## AgZn2InTe4 [I-42m, tetragonal], temperature: 300
r²SCAN+rVV10 results
r2SCAN BTE lattice thermal conductivity along c at 300 K: 3.29 W/(m·K)

## Zn3BeS4 [I-42m, tetragonal], temperature: 300
r2SCAN meta-GGA results
r2SCAN BTE lattice thermal conductivity along c at 300 K: 19.74 W/(m·K)
increase in κL from natural abundance to isotopically pure at 300 K in r2SCAN: 6.4 %

## ZnGaGeN3 [Cm, monoclinic], temperature: 300, grain: 20
r2SCAN meta-GGA results
r2SCAN BTE lattice thermal conductivity along c at 300 K: 67.88 W/(m·K)

## wulfenite (PbMoO4), temperature: 300
r2SCAN meta-GGA results
r2SCAN BTE lattice thermal conductivity along c at 300 K: 1.19 W/(m·K)
experiment: thermal conductivity = 1.5 W/(m K) (along c)

## MgBeSe2 [I-42d], temperature: 300, grain: 20
r2SCAN meta-GGA results
r2SCAN BTE lattice thermal conductivity along c at 300 K: 17.26 W/(m·K)

## Cd2GeTe4 [I-4, tetragonal], temperature: 300
r²SCAN+rVV10 results
r2SCAN BTE lattice thermal conductivity along c at 300 K: 1.72 W/(m·K)

## BaCaYInTe4 [P2/m], temperature: 300
r2SCAN meta-GGA results
r2SCAN BTE lattice thermal conductivity along c at 300 K: 0.80 W/(m·K)

## MgSi9C9 [P3m1, trigonal], temperature: 300
r2SCAN meta-GGA results
r2SCAN BTE lattice thermal conductivity along c at 300 K: 45.15 W/(m·K)

## normal spinel MgAl2O4, temperature: 300
r2SCAN meta-GGA results
r2SCAN BTE lattice thermal conductivity along c at 300 K: 35.79 W/(m·K)
phonon thermal conductivity divided by linear expansion coefficient at 300 K from r2SCAN: 6.29 MW/m
experiment: thermal conductivity = 0.15 W/(cm K) (spinel, single crystal, 298 K)

## MgIn2P12N22 [Pm, monoclinic], temperature: 300
r2SCAN meta-GGA results
r2SCAN BTE lattice thermal conductivity along c at 300 K: 3.94 W/(m·K)

## Mg2GaSbN4 [Pmn2_1, orthorhombic], temperature: 300
r2SCAN meta-GGA results
r2SCAN BTE lattice thermal conductivity along c at 300 K: 62.62 W/(m·K)

## MgGaAlO4 [Imma], temperature: 300, grain: 20
r2SCAN meta-GGA results
r2SCAN BTE lattice thermal conductivity along c at 300 K: 41.72 W/(m·K)